Computed values

HfNbS₄ in C2/m by r²SCAN+rVV10 → interband ε2 at 3 eV 5.7, interband ε2 at 5 eV 8.6
Sr₅Cd₂Sb₅F in Cmcm by r²SCAN+rVV10 → interband ε2 at 0.5 eV 0.61, interband ε2 at 0.75 eV 0.64, interband ε2 at 1 eV 0.83, interband ε2 at 1.25 eV 1.2, interband ε2 at 1.5 eV 1.6, interband ε2 at 2 eV 4.3
TaNbMo in I4mm by r2SCAN meta-GGA → interband ε2 at 0.5 eV 64, interband ε2 at 0.75 eV 34, interband ε2 at 1 eV 34, interband ε2 at 1.25 eV 37, interband ε2 at 1.5 eV 25, interband ε2 at 2 eV 24
CsCl-type LaHg by r2SCAN meta-GGA → interband ε2 at 3 eV 7.1, interband ε2 at 5 eV 5.9
SrZnIn₃ in Cmcm by r2SCAN meta-GGA → interband ε2 at 0.5 eV 27, interband ε2 at 0.75 eV 23, interband ε2 at 1 eV 19, interband ε2 at 1.25 eV 24, interband ε2 at 1.5 eV 35, interband ε2 at 2 eV 23
Pd₅AgAs₂ in Immm by r2SCAN meta-GGA → interband ε2 at 3 eV 9.8, interband ε2 at 5 eV 6.4
Ti₂Pd₂Zn₃ in C2/m by r2SCAN meta-GGA → interband ε2 at 0.5 eV 41, interband ε2 at 0.75 eV 44, interband ε2 at 1 eV 36, interband ε2 at 1.25 eV 34, interband ε2 at 1.5 eV 33, interband ε2 at 2 eV 22
YScZn₁₀ in Pmmm by r2SCAN meta-GGA → interband ε2 at 3 eV 23, interband ε2 at 5 eV 7.4
Ti₆CN₅ in C2/m by r2SCAN meta-GGA → interband ε2 at 0.5 eV 158, interband ε2 at 0.75 eV 37, interband ε2 at 1 eV 15, interband ε2 at 1.25 eV 7.7, interband ε2 at 1.5 eV 4.3, interband ε2 at 2 eV 2.5
SmAgAs₂ in P4/nmm by r2SCAN meta-GGA → interband ε2 at 0.5 eV 24, interband ε2 at 0.75 eV 13, interband ε2 at 1 eV 12, interband ε2 at 1.25 eV 11, interband ε2 at 1.5 eV 9.6, interband ε2 at 2 eV 12
W₂Co₃P in P6₃/mmc by r2SCAN meta-GGA → interband ε2 at 3 eV 22, interband ε2 at 5 eV 12
Pd3Bi2S2 in I213 by r2SCAN meta-GGA → interband ε2 at 3 eV 14, interband ε2 at 5 eV 5.4
MoRh4Pt4 in P1 by r2SCAN meta-GGA → interband ε2 at 3 eV 18, interband ε2 at 5 eV 5.3
Mg₄AgAu₃ in R-3m by r2SCAN meta-GGA → interband ε2 at 0.5 eV 65, interband ε2 at 0.75 eV 30, interband ε2 at 1 eV 21, interband ε2 at 1.25 eV 28, interband ε2 at 1.5 eV 28, interband ε2 at 2 eV 13
Hf₃PdAu₂Al₃ in P-62m by r2SCAN meta-GGA → interband ε2 at 0.5 eV 20, interband ε2 at 0.75 eV 32, interband ε2 at 1 eV 32, interband ε2 at 1.25 eV 32, interband ε2 at 1.5 eV 32, interband ε2 at 2 eV 21
Y₆Sb₂AsTe₃ in C2/m by r²SCAN+rVV10 → interband ε2 at 3 eV 7.6, interband ε2 at 5 eV 10
Fe₅Cu in Cmmm by r2SCAN meta-GGA → interband ε2 at 0.5 eV 45, interband ε2 at 0.75 eV 26, interband ε2 at 1 eV 30, interband ε2 at 1.25 eV 22, interband ε2 at 1.5 eV 17, interband ε2 at 2 eV 17
BaMgAlGe₂ in I-4m2 by r2SCAN meta-GGA → interband ε2 at 0.5 eV 17, interband ε2 at 0.75 eV 13, interband ε2 at 1 eV 10, interband ε2 at 1.25 eV 11, interband ε2 at 1.5 eV 13, interband ε2 at 2 eV 16
Ca₃Pd₂As₄ in C2/m by r2SCAN meta-GGA → interband ε2 at 3 eV 11, interband ε2 at 5 eV 6.0
BaMg₅Pd₂ in Immm by r2SCAN meta-GGA → interband ε2 at 0.5 eV 99, interband ε2 at 0.75 eV 60, interband ε2 at 1 eV 39, interband ε2 at 1.25 eV 24, interband ε2 at 1.5 eV 17, interband ε2 at 2 eV 7.5
Y₃Ag₂In₉ in Immm by r2SCAN meta-GGA → interband ε2 at 0.5 eV 71, interband ε2 at 0.75 eV 48, interband ε2 at 1 eV 44, interband ε2 at 1.25 eV 34, interband ε2 at 1.5 eV 34, interband ε2 at 2 eV 26
CaAg₃Sb₂ in Immm by r2SCAN meta-GGA → interband ε2 at 3 eV 17, interband ε2 at 5 eV 6.2
La3CuAg2 in Cmmm by r2SCAN meta-GGA → interband ε2 at 3 eV 7.5, interband ε2 at 5 eV 5.6
Y3Ag4Zn4 in Immm by r2SCAN meta-GGA → interband ε2 at 3 eV 3.9, interband ε2 at 5 eV 6.1